Calculated properties

According to DFT-PBEsol, a (101) slab of Nb5WMn4 intermetallic (P4/mmm) (6.0 Å thick film) (remark: doubtful: the cells may be in different spin or electronic states, so their differences needn't come from the stated change) has a mean NN distance of 2.472 Å and a minimum atomic pair distance r_min of 2.408 Å.
At the DFT-r2SCAN level, a (100) slab of hafnium titanium nitride (HfTi2N) (Cmmm) (6.8 Å thick film) shows a mean NN distance of 2.106 Å, a separation of the film's two opposite outermost atomic planes of 4.799 Å and a minimum atomic pair distance r_min of 2.047 Å.